Within DFT (LDA), a neutral B monovacancy (VB) in magnesium boride (MgB) (R-3m) (52-atom cell) is found to have an electronic density of states near the Fermi level (within about 0.4 eV) of 0.205 states/eV per atom.

rutile magnesium fluoride(101) (12.8 Å film) was studied in hybrid DFT (HSE06), where its surface energy equals 0.76 J/m^2.

hafnium tungsten oxide (HfWO5) (Pm) was studied in DFT (LDA), where its volume equals 12.4 Å³ per atom.

Within DFT-PBEsol, a neutral Ir-on-Ga antisite defect (IrGa) in strontium iridium gallium silicide (Sr2Ir2GaSi) (P4mm) (24-atom cell) is found to have an electronic density of states near the Fermi level (within about 0.4 eV) of 0.470 states/eV per atom.